Simulation summary

We ran DFT-PBEsol on Sc4AuAg2Cd (space group R-3m) and found that its DOS within ~0.2 eV of EF is 0.923 states/eV per atom, its modulus of rigidity (Hill average) is 35.39 GPa, its Young's modulus E in the Hill approximation is 94.23 GPa, its C11 is 152.2 GPa, its C12 is 71.49 GPa and its C13 is 55.19 GPa.
When Al4NP2Sb (space group P3m1) (on the lattice of Ga4NP2Sb) is calculated with DFT-HSE06, the DOS within ~0.2 eV of EF is 0.055 states/eV per atom.
We ran AM05 on Hg3SnSe2Te2 (space group P4/mmm) (at the lattice parameters of Pb3SnSe2Te2) and found that its DOS within ~0.2 eV of EF is 0.461 states/eV per atom.
When Nb2Pb (space group I4/mmm) is calculated with DFT (LDA), the DOS within ~0.2 eV of EF is 0.462 states/eV per atom and the average vF is 4.539 10⁵ m/s.